monoclinic HfO2
functional: DFT (PBE)
calculated band gap: 4.03 eV
lab value: band gap = 5.8 eV (monoclinic)

NaCl-type InSb
functional: revTPSS
calculated band gap: 0.00 eV
lab value: InSb (cubic, F-43m): band gap = 0.18 eV (300 K)